Computed values

compound & case & theory & remark & result \\
\hline
Bi segregated at the Σ5 (310)[001] symmetric tilt grain boundary in bcc Mo & areal solute density 1/0.78 nm⁻² & PBEsol & the same calculation in r2SCAN missed its lab check & minimum segregation energy over all sites, relative to a substitutional site in bulk Mo (negative if bound) -1.27 eV \\
Y at the coincidence interface of Mo(110) with TiN(001) & substituting for Mo 3.2 Å from the interface plane, one solute atom per 0.84 nm², matched at 12:10 surface cells, rotated by 26.2°, TiN strained by -1.9% and -4.1% & r2SCAN & not checked against measurements; an idealized interface, with no sites tried inside the TiN & impurity segregation energy with respect to the substitutional position in bulk Mo (negative = attractive) -1.47 eV \\